Calculated properties

Task: estimate the HSE06-D3//r2SCAN+rVV10 result for SiMe3(OEt) adsorbed on bare α-MoO3(010) (coverage 0.77 per nm², intact) (remark: not checked against measurements; the gap nearly closes, so it's sensitive to the cell and method; at best metastable, as a reacted form is lower in r2SCAN+rVV10).
Answer: adsorption energy (negative if bound) -0.46 eV

Q: What does r²SCAN give for niobium-doped R3m InGaZnO4 with a dopant concentration of 1.4×10²¹ cm⁻³ (11.1% of the zinc sites) (Ga and Zn ordered into separate layers, periodic impurities in the neutral charge state, lattice vectors from r2SCAN before doping, SOC off) (remark: not checked against measurements)?
A: The mean energy of the second-lowest majority-spin Nb d level in the conduction band (above the valence band edge) is 5.18 eV, the bottom of the second-lowest majority-spin Nb d level in the conduction band (above the valence band edge) is 5.02 eV, the top of the second-lowest majority-spin Nb d level in the conduction band (above the valence band edge) is 5.33 eV, the filling of the second-lowest majority-spin Nb d level in the conduction band is 0.0 % and the share on Nb of the second-lowest majority-spin Nb d level in the conduction band is 47 %.